Simulation summary

Crystal & Symmetry & Case & Method & Remark & Result \\
\hline
La$_{2}$ScZn & P4mm & - & hybrid DFT (HSE06) & doubtful: it relaxed to a cell whose proportions differ from the given one's by over 8% & calculated band gap E$_{g}$ 0.00 eV \\
K2EuCdBiSb & I212121 & - & DFT (r2SCAN) & - & magnetic moment per atom 1.16 μB per atom \\
CsRb$_{2}$MgBr$_{5}$ & Immm & +1.5% biaxial strain parallel to (100), zero out-of-plane strain & mBEEF & - & E$_{strain}$ 1.701 meV per atom; mean biaxial stress (tension positive) 0.586 GPa \\
InGaAl3P5 & R3m & - & DFT-LDA & - & volume 20.9 Å3/atom \\
MgB2F8 & C2/m & - & r²SCAN+D3(BJ) & - & volume 11.3 Å3/atom \\
AgCd2AlSe4 & I-42m & - & DFT (r2SCAN) & without LO-TO splitting & highest Γ-point phonon frequency 347 cm-1 \\
CaMgTl$_{2}$Br$_{5}$Cl & P1 & - & DFT (PBEsol) & - & density ρ 5.005 g/cm^3; average distance from each atom to its closest neighbor 2.741 Å; cell length a 7.317 Å; unit-cell parameter b 7.412 Å; c 7.572 Å; avg. distance from Cl to its 2 NNs 2.576 Å \\
BaGaGe & P-6m2 & - & PET-OMat-S (machine-learned potential) & - & heat of formation -0.53 eV/atom \\
HfS & P6$_{3}$/mmc & in the unit cell of TiS & PET-OMat-S (machine-learned potential) & - & lowest zone-center optical phonon frequency (negative if imaginary) 149.4 cm-1 \\
Ba$_{2}$Zn$_{2}$SiGe & P$\bar{6}$m2 & - & hybrid DFT (HSE06) & doubtful: it includes the strain energy of another functional's geometry & heat of formation -0.48 eV/atom \\
LuNbN$_{2}$ & P6$_{3}$/mmc & - & DFT (PBEsol) & - & arithmetic mean of the Voigt and Reuss shear moduli 188.6 GPa; modulus of elasticity (Hill average) 457.4 GPa; C11 502.5 GPa; C12 148.3 GPa; C13 136.8 GPa; C33 542.3 GPa \\
Hf$_{2}$BC & Amm2 & - & DFT (r2SCAN) & - & lowest zone-center optical phonon frequency (negative if imaginary) 154.2 cm-1 \\
epsilon-Cu3Sn & Pmmn & -3.6% biaxial strain in the (010) plane & PBEsol+D3(BJ) & - & mean density of states in a window of roughly ±0.2 eV centred on E$_{F}$ 0.241 states/eV per atom \\
Sn$_{6}$S$_{3}$Te$_{2}$Se & Cm & - & DFT (r2SCAN) & - & heat of formation -0.35 eV/atom \\
Mg2Zn3Se5 & R3m & - & DFT (r2SCAN) & - & static ε$_{r}$ 8.3 \\
K$_{6}$B$_{2}$SbAsP$_{2}$ & P1 & - & DFT (PBEsol) & - & volume 30.6 Å3/atom \\
ZrHfNiSi3 (zirconium hafnium nickel silicide) & Amm2, #38 & - & HSEsol & - & mean density of states in a window of roughly ±0.2 eV centred on E$_{F}$ 0.399 states/eV per atom \\
Cd5Se3Te2 & Imm2 & +1.6% biaxial strain in the (010) plane & PET-OMAD-S+D3(BJ) (machine-learned potential) & - & E$_{strain}$ 3.242 meV per atom; mean biaxial stress (tension positive) 1.118 GPa \\
ScAlN$_{2}$ & P3m1 & - & PET-OMAD-S (machine-learned potential) & - & volume 12.2 Å3/atom \\
Al$_{3}$P$_{2}$As & Imm2 & - & DFT-LDA & without LO-TO splitting & highest Γ-point phonon frequency 438 cm-1 \\
MnPt & P4/mmm & - & optB88-vdW & - & magnetic moment per atom 0.00 μB per atom \\
HfZn$_{3}$ & P4/mmm & - & HSEsol+SOC & - & mean density of states in a window of roughly ±0.2 eV centred on E$_{F}$ 0.359 states/eV per atom \\
NiMo$_{3}$Se$_{8}$ & R$\bar{3}$ & - & DFT (r2SCAN) & doubtful & lowest zone-center optical phonon frequency (negative if imaginary) 94.37 cm-1 \\
Mg$_{2}$CaBN$_{3}$ & P6$_{3}$/mmc & - & DFT (r2SCAN) & - & volume 14.3 Å3/atom \\